First-principles data

compound	symmetry	theory	formation enthalpy [eV per atom]
NaCuUS4	P21/m	r²SCAN	-1.16
Mg3Ag4Zn	I4/mmm	r²SCAN	-0.17
V3FeRu2	Cmmm	r²SCAN	-0.24
MgMnIn4Se8	R3m	r2SCAN+rVV10	-0.82